Simulation summary

nitrogen-doped HfO2, monoclinic P21/c polymorph, 3.12% anion-site substitution, 1.56% of O sites vacant as compensation, epitaxially constrained to the polar phase's +2% biaxially strained (111) plane, in its own most stable orientation, Hf32O61N2 cell | LDA (remark: not checked against measurements) | energy relative to the polar Pca21 film: -18.8 meV per formula unit
rutile GeO2 (P42/mnm) with Cl on 1.04% of the O sites (7.5×10²⁰ cm⁻³), periodic array of neutral dopants, at the undoped r2SCAN lattice | r2SCAN (remark: the same calculation in HSE06 missed its lab check) | change from spin-orbit coupling in the optical effective mass (undoped host with as many electrons in rigid bands): 0.0 %
isolated In adatom on Ta(110) | PBEsol (remark: the same calculation in r2SCAN+rVV10 missed its lab check on metal adatoms) | adsorption energy from the free atom (negative if bound): -3.138 eV
fluorinated monoclinic HfO2(-111) surface at a F coverage of 18.3 nm⁻², reaction Hf* + 4 F* + pyridine(g) → Hf vacancy + HfF4(py)(g) (py = pyridine) at a top Hf atom (originally bonded to 6 F; already out on the surface, 6.3 Å from its lattice site), rebuilt surface structure, A_cell = 1.31 nm² | ωB97M-V//r²SCAN+rVV10 (remark: not checked against measurements; the surface has many rebuilt forms, and lower ones may exist; the surface is metastable, as it has a lower form) | overall reaction energy per atom removed: 1.40 eV
4H-SiC (space group P63mc), Ge on Si's site next to Ti on Si's site, 4H polytype, charge 0, on the Si site with 4 C at 1.89 to 1.90 Å and the Si site with 4 C at 1.88 to 1.89 Å, atom: Ti with 4 C at 2.00 to 2.01 Å, part of the defect | PBEsol ΔSCF on r²SCAN geometries (remark: such values missed their lab check, which had only other elements) | core-level Ti 2p binding-energy shift (relative to Ti on Si's site at charge 0): -0.04 eV
amorphous indium gallium oxide with an atomic In:Ga ratio of 1:1, Ga atom (bonded to 6 O; 3.64 Å from the defect) at interstitial H (charge -1; as a hydroxyl; nearest metals In at 2.4 Å, Ga at 2.6 Å, In at 2.8 Å, Ga at 3.1 Å and Ga at 3.3 Å) | LAK on r²SCAN geometries (remark: such values missed their lab check; a learned potential made the glass; metals trap two of the electrons, and in HSE06 such forms are almost never as stable as charge +1) | quadrupole coupling C_Q of ⁷¹Ga: -23.3 MHz
P on Si's site with added H near the interface of SiO2 on Si(001) (model 3), 7.7 Å into the Si from interface 1 | HSE06 (remark: one site in one model; a metastable level; the passivant doesn't stay bonded at the defect; its depth differs with its charge; this method missed its lab check) | transition level above valence band of Si (+2/+1): 0.41 eV
amorphous HfF4, reaction Hf(NMe2)2* + F* + HNMe2(g) → Hf(NMe2)3* + HF(g) at a top Hf atom (originally bonded to 6 F), 1.39 nm² cell | rev-vdW-DF2//r²SCAN+rVV10 (remark: not checked against measurements; a state may be metastable; one site of one small amorphous model) | reaction energy of the ligand's uptake: 1.12 eV
NH3-assisted hydrolysis of the Si–N bond in the silicon nitride cluster model Si(NH2)(OH)2-NH2 in aqueous solution, associative pathway, 3 additional explicit waters, etchant concentration 1 mol/L | ωB97M-V/SMD//B3LYP-D4 (remark: this method missed its lab check) | electronic energy of the reactant complex relative to the separated reactants: -40.7 kJ/mol | electronic energy of the first transition state relative to the separated reactants (Si-O forms and H transfer): -11.9 kJ/mol | electronic energy of the first intermediate relative to the separated reactants (adduct): -47.7 kJ/mol | electronic energy of the second transition state relative to the separated reactants (H transfer): -43.3 kJ/mol | electronic energy of the second intermediate relative to the separated reactants (adduct): -82.2 kJ/mol | electronic energy of the third transition state relative to the separated reactants (Si-N breaks): -57.0 kJ/mol
N vacancy near the SiO2/Al0.25Ga0.75N interface, polar faces of Al0.25Ga0.75N, 3.9 Å into the Al0.25Ga0.75N from interface 1, the metal face, (0001), of Al0.25Ga0.75N against SiO2, at a site bonded to 2 Al + 2 Ga | TASK (remark: one site in one model; includes a wider rearrangement of the stack; not converged with the cell's size; an unsure charge correction; the same calculation in HSE06 missed its lab check) | effective correlation energy U (charge +2): -0.18 eV
N substituting for O near the a-Al2O3/a-InGaZnO4 interface, layer: amorphous InGaZnO4, distance from interface 2: 0.6 Å, bonded atoms: 1 Al + 1 Ga + 1 In | HSE06 (remark: one site in one model; the glass itself may hold the carrier; includes a wider rearrangement of the stack; not converged with the cell's size; an unsure charge correction; its depth differs with its charge; this method missed its lab check) | transition level above valence band of amorphous InGaZnO4 (+5/+1): 1.73 eV | transition level below conduction band of amorphous InGaZnO4 (+5/+1): 0.90 eV | transition level above valence band of amorphous Al2O3 (+5/+1): 1.60 eV | transition level below conduction band of amorphous Al2O3 (+5/+1): 3.84 eV
monoclinic HfO2, Al–W defect pair (Al_{Hf}–W_{Hf}), charge 0, spin 1/2, about C1 symmetry, nucleus: O with 1 W at 1.99 Å and 2 Hf at 2.09 to 2.15 Å, 1.99 Å from the atom with the most spin | r²SCAN on HSE06 geometries | quadrupole coupling eQVzz/h of ¹⁷O: -2.76 MHz | net spin on the atom (in its Voronoi cell): 0.032 electrons